DFT results

L12 Au₃Cu(311) slab, 7.2 Å film; r2SCAN meta-GGA; vacuum work function 4.95 eV